When Sr8Ga2Al (space group C2/m) is calculated with r2SCAN, the Al NQCC (absolute value) is 3.64 MHz and the highest nuclear quadrupole resonance frequency of aluminum is 1.06 MHz.

When Pt4HfScGe2 (space group No. 38) is calculated with r2SCAN, the Hf NQCC (absolute value) is 913 MHz and the highest nuclear quadrupole resonance frequency of hafnium is 193 MHz.

When InAuTi (space group No. 194) is calculated with r2SCAN, the Au NQCC (absolute value) is 146 MHz and the highest nuclear quadrupole resonance frequency of gold is 73.2 MHz.

We ran r2SCAN on AuPd4Nb (space group No. 12) and found that its Au NQCC (absolute value) is 214 MHz and its highest nuclear quadrupole resonance frequency of gold is 110 MHz.

When In4AuEu (space group No. 63) is calculated with r2SCAN, the Au NQCC (absolute value) is 45.0 MHz and the highest nuclear quadrupole resonance frequency of gold is 22.6 MHz.

We ran r2SCAN on Au2Ag3Cu2 (space group No. 65) and found that its Au NQCC (absolute value) is 180 MHz and its highest nuclear quadrupole resonance frequency of gold is 90.5 MHz.

We ran r2SCAN on AuTi2N MAX phase and found that its Au NQCC (absolute value) is 489 MHz and its highest nuclear quadrupole resonance frequency of gold is 245 MHz.

When PtIrNi2 (space group No. 123) is calculated with r2SCAN, the Ir NQCC (absolute value) is 151 MHz, the highest nuclear quadrupole resonance frequency of iridium is 75.4 MHz, the electric field gradient Vzz at Pt is 6.77 ×10²¹ V/m² and the Pt quadrupolar asymmetry parameter ηQ is 0.00.

We ran r2SCAN on Hg2NaCs3H8 (space group No. 164) and found that its Hg NQCC (absolute value) is 198 MHz and its highest nuclear quadrupole resonance frequency of mercury is 98.8 MHz.

We ran r2SCAN on MgAuF6 (space group C2/c) and found that its Au NQCC (absolute value) is 391 MHz and its highest nuclear quadrupole resonance frequency of gold is 195 MHz.

We ran r2SCAN on IrAlO4 (space group No. 65) and found that its Ir NQCC (absolute value) is 336 MHz and its highest nuclear quadrupole resonance frequency of iridium is 184 MHz.

We ran r2SCAN on Ca2IrZn3Ge4 (space group P-4m2) and found that its Ir NQCC (absolute value) is 198 MHz and its highest nuclear quadrupole resonance frequency of iridium is 99.1 MHz.